Calculated properties

According to HSE06, a scandium dopant on an aluminum site neighboring hydrogen in an interstitial position (Sc_Al–H_i) in AlN (charge 0, spin 1/2, about Cs symmetry, nucleus: Al with 4 N at 1.87 to 1.89 Å, 3.98 Å from the atom with the most spin) (remark: this charge is never the stable one; the isotropic part lacks core polarization) has an isotropic ²⁷Al hyperfine coupling a of 24.8 MHz and an axial ²⁷Al hyperfine coupling b (A∥ = a + 2b) of 2.57 MHz.